DD-PBE0 on HSE06 geometries predicts that a F–H defect pair (F_O–H_i) in baddeleyite-type HfO2 (charge -1, spin 1/2, on the O site with 3 Hf at a mean 2.08 Å, about C1 symmetry, nucleus: H with 2 Hf at 2.00 to 2.05 Å, 1 F at 2.14 Å and 3 O at 2.20 to 2.25 Å, part of the defect, 3.11 Å from the atom with the most spin) (remark: this charge is never the stable one) has a ¹H Fermi contact coupling of -0.26 MHz, a T(¹H) (A∥ = A_iso + 2T) of 0.92 MHz and a net unpaired spin inside the atomic Voronoi polyhedron of 0.001 electrons.

r²SCAN on HSE06 geometries gives O on C's site next to interstitial H in 4H-SiC (P63mc) (4H polytype, charge 0, spin 1/2, on the quasi-cubic site of C, about C1 symmetry, nucleus: H with 2 Si at 1.55 to 1.74 Å, part of the defect, 1.74 Å from the atom with the most spin) (remark: this charge is never the stable one) a ¹H Fermi contact coupling of -66.8 MHz, a T(¹H) (A∥ = A_iso + 2T) of 18.4 MHz and a net unpaired spin inside the atomic Voronoi polyhedron of 0.083 electrons.

HSE06 hybrid DFT gives a H–H defect pair (H_i–H_i) in cubic MgO (Fm-3m, #225) (charge +1, spin 1/2, about D2h symmetry, nucleus: H with 1 O at 1.11 Å, 1 H at 1.27 Å and 2 Mg at 1.91 Å, part of the defect, 1.11 Å from the atom with the most spin, mean of 2 alike) (remark: this charge is never the stable one) a ¹H Fermi contact coupling of 126 MHz, a T(¹H) (A∥ = A_iso + 2T) of 43.3 MHz, a net unpaired spin inside the atomic Voronoi polyhedron of 0.201 electrons, a site-projected net spin of s character (PAW sphere) of 0.035 electrons and a spin-up minus spin-down p occupation in the atom's PAW sphere of 0.032 electrons.

PBEsol on HSE06 geometries gives a N–H defect pair (N_O–H_i) in wurtzite ZnO (charge +1, spin 1/2, about Cs symmetry, nucleus: H with 1 N at 1.03 Å, part of the defect, 1.03 Å from the atom with the most spin) a ¹H Fermi contact coupling of -23.8 MHz, a T(¹H) (A∥ = A_iso + 2T) of 15.1 MHz and a net unpaired spin inside the atomic Voronoi polyhedron of 0.031 electrons.